First-principles data

| crystal | case | method | remark | result |
|---|---|---|---|---|
| Zn2SnO4 (P4122) with 6.25% of the O sites occupied by Cl (3.1×10²¹ cm⁻³) | periodic array of neutral dopants, site beside 3 Zn and 1 Sn, at the undoped r2SCAN lattice, no spin-orbit coupling | TASK on r2SCAN geometries | the same calculation in HSE06 missed its lab check | ΔE_BM (pristine host, rigid-band model, equal electron density) 1.800 eV; optical effective mass for the same electron doping modeled by a rigid Fermi-level shift in the undoped host 0.619 m₀; bare plasma energy for the same number of electrons in the rigid bands of the undoped host 2.62 eV |
| InSb (F-43m) with Ge on 1.56% of the Sb sites (2.3×10²⁰ cm⁻³) | periodic array of neutral dopants, at the undoped r2SCAN+rVV10 lattice, no spin-orbit coupling | r2SCAN meta-GGA | the same calculation in HSE06 missed its lab check | Burstein–Moss shift ΔE_BM (undoped host, rigid bands, same hole concentration) 0.257 eV; rigid-band optical mass of the undoped host at the same hole density 0.364 m₀; unscreened plasma frequency ħω_p (rigid-band model of the undoped host, same hole density) 0.924 eV |
| 2H-MoTe2 (P63/mmc) with Nb on 2% of the Mo sites (2.6×10²⁰ cm⁻³) | bulk layered crystal, periodic array of neutral dopants, at the undoped r2SCAN+rVV10 lattice, no spin-orbit coupling | TASK on r2SCAN+rVV10 geometries | the same calculation in HSE06 missed its lab check | Burstein–Moss shift ΔE_BM (undoped host, rigid bands, same hole concentration) 0.056 eV; rigid-band optical mass of the undoped host at the same hole density 1.09 m₀; unscreened plasma frequency ħω_p (rigid-band model of the undoped host, same hole density) 0.572 eV |
| MgZnO2 (Pmc2₁) containing 6.6×10²⁰ cm⁻³ Mo dopants on Mg sites (Mo occupancy of 3.12% of the Mg sites) | ordered alloy, periodic array of neutral dopants, at the undoped r2SCAN lattice, site symmetry 1, no spin-orbit coupling | TASK on r2SCAN geometries | the same calculation in HSE06 missed its lab check; another form is close in energy, and other methods may prefer it; dopant states pin the Fermi level, so the carrier count is an estimate | ΔE_BM (pristine host, rigid-band model, equal electron density) 0.500 eV; optical effective mass for the same electron doping modeled by a rigid Fermi-level shift in the undoped host 0.427 m₀; bare plasma energy for the same number of electrons in the rigid bands of the undoped host 1.10 eV |
| Ge (Fd-3m) doped with 0.781 at.% substitutional Be (3.4×10²⁰ cm⁻³) | neutral dopants on a regular lattice, r2SCAN cell of the dopant-free crystal, SOC off, L valley used for the CBM | r2SCAN meta-GGA | the same calculation in HSE06 missed its lab check | upward shift of the absorption onset energy 0.603 eV; hole effective mass from the plasma frequency 0.290 m₀; unscreened Drude plasma energy 1.80 eV |
| F-43m ZnTe with [Sb_Te] = 1.1×10²¹ cm⁻³ (6.25% of Te sites) | periodically repeated neutral impurity, at the pure host's r2SCAN+rVV10 lattice constants, SOC not included | LAK on r2SCAN geometries | the same calculation in HSE06 missed its lab check | upward shift of the absorption onset energy 0.268 eV |
| Ga-site-doped InGaZnO4 (R3m, Si/(Si + Ga) = 4 at.%, N_Si = 4.9×10²⁰ cm⁻³) | Ga and Zn on separate crystal planes, periodically arranged neutral dopants, cell fixed to the undoped r2SCAN one, spin-orbit interaction omitted | LAK on r2SCAN geometries | the same calculation in HSE06 missed its lab check | ΔE_BM (pristine host, rigid-band model, equal electron density) 0.766 eV; optical effective mass for the same electron doping modeled by a rigid Fermi-level shift in the undoped host 0.359 m₀; bare plasma energy for the same number of electrons in the rigid bands of the undoped host 1.37 eV |
| Al_Zn-doped Zn2SnO4 (P4122) at 3.12% Zn-site occupancy, 7.7×10²⁰ cm⁻³ | neutral dopants periodically arranged on sites with 6-fold oxygen coordination, undoped lattice constants from r2SCAN, SOC omitted | TASK on r2SCAN geometries | the same calculation in HSE06 missed its lab check | ΔE_BM (pristine host, rigid-band model, equal electron density) 0.881 eV; optical effective mass for the same electron doping modeled by a rigid Fermi-level shift in the undoped host 0.416 m₀; bare plasma energy for the same number of electrons in the rigid bands of the undoped host 1.60 eV |
| Cl-substituted γ-InSe (R3m, 6.25% Cl on the Se site, 1.1×10²¹ cm⁻³) | bulk layered crystal, ordered array of neutral dopants, site bonded to 3 In in the upper half of its layer (along z), undoped r2SCAN+rVV10 lattice, no SOC | LAK on r2SCAN+rVV10 geometries | the same calculation in HSE06 missed its lab check; the sampled k-points may miss some valleys | optical bandgap increase of the undoped host with as many excess electrons in a homogeneous neutralizing background 0.849 eV; electron optical effective mass (undoped host, same electron concentration, jellium background) 0.415 m₀; unscreened plasma frequency of the undoped host with the same number of electrons in a jellium background 1.88 eV |
| GaAlAs2:Cd (P-4m2, 12.5% of Al sites, [Cd] = 1.4×10²¹ cm⁻³) | ordered alloy, periodic dopants in charge state q = 0, undoped lattice parameters from r2SCAN, w/o SOC | r2SCAN meta-GGA | the same calculation in HSE06 missed its lab check | upward shift of the absorption onset energy 0.190 eV |
| Br-substituted In2O3 (Ia-3, 2.08% of O atoms replaced, dopant density 9.5×10²⁰ cm⁻³) | neutral dopants in a periodic supercell, undoped r2SCAN lattice parameters, without SOC | TASK on r2SCAN geometries | the same calculation in HSE06 missed its lab check | ΔE_BM (pristine host, rigid-band model, equal electron density) 1.128 eV; optical effective mass for the same electron doping modeled by a rigid Fermi-level shift in the undoped host 0.397 m₀; bare plasma energy for the same number of electrons in the rigid bands of the undoped host 1.82 eV |
| F-43m CdTe containing 9.0×10²⁰ cm⁻³ of Sb_Te defects (6.25% of Te sites) | periodically repeated neutral impurity, at the pure host's r2SCAN+rVV10 lattice constants, SOC not included | HSE06 on r2SCAN geometries | this method missed its lab check | upward shift of the absorption onset energy 0.205 eV |